Compound & System & Method & Remark & Result \\
\hline
hydroxylated (001) surface of anatase TiO₂ with 4.7 terminal OH groups per nm² & N atom (in C11H24HfN3; bonded to 2 C and Hf; N-C 1.44 to 1.45 Å, N-Hf 2.01 Å) of reacted HfCp(NMe2)3 (turned into C11H24HfN3 (with H from the slab, on O)), coverage 0.78 × 10¹⁴ cm⁻² & HSE06 ΔSCF on r2SCAN+rVV10 geometries & not checked against measurements; the real surface's full reconstruction is left out; other products may be lower & core-level shift of N 1s, referenced to N bonded to 2 C and Hf in isolated HfCp(NMe2)3, mean of 3 such atoms -0.14 eV \\
dried amorphous SiO2, with strained, exposed Si and 1.4 free OH per nm² & N atom (bonded to 2 C and Sn; one of 2 alike) of intact adsorbed Sn(NMe2)4, coverage 0.69 per nm² & PBEsol ΔSCF on r2SCAN+rVV10 geometries & not checked against measurements; one small patch, and a learned potential made the glass; the surface is metastable, as it has a lower form & ΔEB(N 1s) vs. gas-phase Sn[N(CH3)2]4 (N bonded to 2 C and Sn) 0.91 eV \\